DFT results

## Pb<sub>3</sub>Ta<sub>4</sub>O<sub>13</sub> (R3m, #160), (11-20) face
r2SCAN meta-GGA results
surface formation energy: 1.11 J/m^2

## B<sub>9</sub>C<sub>2</sub>N<sub>9</sub> (R3m, #160), (0001) face
r2SCAN meta-GGA results
surface formation energy: 3.30 J/m^2

## La<sub>3</sub>AlPo<sub>6</sub> (Cmc2<sub>1</sub>, #36), (110) face
r2SCAN meta-GGA results
surface formation energy: 0.34 J/m^2

## TiO (P-62m), (11-20) surface
DFT (PBEsol) results
surface formation energy: 1.84 J/m^2

## BaSrSi (F-43m, #216), (331) face
r2SCAN+rVV10 results
surface formation energy: 0.58 J/m^2

## HfZr<sub>2</sub>O (Pnna, #52), (001) face
r2SCAN meta-GGA results
surface formation energy: 1.97 J/m^2

## Ag2CuTaS4 (Pmn21), (120) surface
r2SCAN+rVV10 results
surface formation energy: 0.34 J/m^2

## KSb3S5 (P21/c), (10-1) surface
r2SCAN+rVV10 results
surface formation energy: 0.27 J/m^2

## BaCu2 (P6/mmm), (0001) surface
r2SCAN meta-GGA results
surface formation energy: 0.81 J/m^2

## BaGa2O4 (P-31m), (11-22) surface
r2SCAN meta-GGA results
surface formation energy: 1.06 J/m^2

## Mo<sub>2</sub>Tc<sub>2</sub>C (R-3m, #166), (01-15) face
r2SCAN meta-GGA results
surface formation energy: 1.66 J/m^2

## Co<sub>2</sub>P (P-6, #174), (111) face
r2SCAN meta-GGA results
surface formation energy: 1.68 J/m^2

## NF3 (Pnma), (001) surface
r2SCAN+rVV10 results
surface formation energy: 0.11 J/m^2

## Zr<sub>2</sub>BAs (P6<sub>3</sub>/mmc, #194), (0001) face
r2SCAN meta-GGA results
surface formation energy: 2.44 J/m^2

## LiNiGa (P-3m1, #164), (10-10) face, no spin
r2SCAN meta-GGA results
surface formation energy: 1.02 J/m^2

## Lu<sub>4</sub>GeAs<sub>3</sub> (Pm-3m, #221), (100) face
r2SCAN meta-GGA results
surface formation energy: 0.85 J/m^2

## MoO<sub>3</sub> (I23, #197), (100) face
r2SCAN meta-GGA results
surface formation energy: 0.35 J/m^2

## half-Heusler HfCoBi, (111) face, no spin
r2SCAN+rVV10 results
remark: may be polar
surface formation energy: 1.96 J/m^2

## Sb4TeSe5 (P21/m), (20-1) surface
r2SCAN+rVV10 results
surface formation energy: 0.25 J/m^2

## BaSr2BiF4 (P4/mmm), (201) surface
r2SCAN meta-GGA results
surface formation energy: 0.50 J/m^2

## Hf2N2Te (P-3m1), (0001) surface
r2SCAN meta-GGA results
surface formation energy: 0.63 J/m^2

## Ni3GeO8 (R-3m), (01-12) surface, no spin
r2SCAN meta-GGA results
remark: may be polar
surface formation energy: 1.40 J/m^2

## CoNi<sub>2</sub>Si<sub>6</sub> (P-3m1, #164), (0001) face, no spin
r2SCAN meta-GGA results
surface formation energy: 1.25 J/m^2

## Cs2TlAsTe3 (P213), (100) surface
r2SCAN+rVV10 results
surface formation energy: 0.25 J/m^2